First-principles data

r2SCAN run on layered perovskite NaYTiO4(100) surface (space group Pbcm), top layer Na, then O finished: outward relaxation of surface Na atoms relative to the slab center = -0.06 Å
r2SCAN run on 2H-YCuO2(10-11) surface (space group P6_3/mmc), top layer half a layer of Y, then O finished: outward relaxation of surface Y atoms relative to the slab center = -0.28 Å
r2SCAN+U run on monoclinic VP2O7(10-1) surface (space group P2_1), top layer O (out of 3 O), then O, P2O, 2 O (out of 3 O) and O finished: outward relaxation of surface O atoms relative to the slab center = 0.09 Å
r2SCAN run on ScCoP (space group Pnma), (100) surface, ending in Sc over Co finished: outward relaxation of surface Sc atoms relative to the slab center = -0.19 Å
r2SCAN run on cubic zirconium trialuminide(111) surface, top layer ZrAl3, then ZrAl3 finished: outward relaxation of surface Al atoms relative to the slab center = 0.20 Å, outward relaxation of surface Zr atoms relative to the slab center = -0.10 Å
r2SCAN run on monoclinic Tb4N2Se3(31-2) surface (space group C2/m), top layer N, then Tb4Se3 finished: outward relaxation of surface N atoms relative to the slab center = -0.35 Å
r2SCAN run on monoclinic Co3Ni7(11-2) surface (space group C2/m), top layer Co3Ni7, then Co3Ni7 finished: outward relaxation of surface Co atoms relative to the slab center = -0.04 Å, outward relaxation of surface Ni atoms relative to the slab center = -0.04 Å
r2SCAN run on hexagonal GdZnTl(10-11) surface (space group P6_3/mmc), top layer half a layer of Gd, then Zn finished: outward relaxation of surface Gd atoms relative to the slab center = -0.23 Å
r2SCAN run on parakeldyshite (Na2ZrSi2O7) (space group P-1), (110) surface, ending in O over Na finished: outward relaxation of surface O atoms relative to the slab center = -0.06 Å
r2SCAN run on orthorhombic Mg6Ir(110) surface (space group Cmcm), top layer Mg, then 2 Mg finished: outward relaxation of surface Mg atoms relative to the slab center = -0.41 Å
r2SCAN run on layered perovskite Rb2MgF4(116) surface, top layer RbF, then half a layer of F and Mg finished: outward relaxation of surface F atoms relative to the slab center = -0.11 Å, outward relaxation of surface Rb atoms relative to the slab center = 0.01 Å
r2SCAN run on orthorhombic YBiO3(010) surface (space group Pnma), top layer half a layer of BiO, then O finished: outward relaxation of surface Bi atoms relative to the slab center = 0.14 Å, outward relaxation of surface O atoms relative to the slab center = -0.30 Å
r2SCAN+rVV10 run on rhombohedral KPrS2(10-11) surface (space group R-3m), top layer half a layer of K, then S finished: outward relaxation of surface K atoms relative to the slab center = -0.02 Å
r2SCAN run on tetragonal SmRh2B2C(101) surface (space group I4/mmm), top layer half a layer of Sm, then Rh finished: outward relaxation of surface Sm atoms relative to the slab center = -0.36 Å
r2SCAN+U run on monoclinic MnCrF4(001) surface (space group P2_1/c), top layer F, then F and MnCr finished: outward relaxation of surface F atoms relative to the slab center = -0.16 Å
r2SCAN run on MnCo3Ga2 (space group Cmmm), (110) surface, ending in half a plane of Mn over Co finished: outward relaxation of surface Mn atoms relative to the slab center = 0.04 Å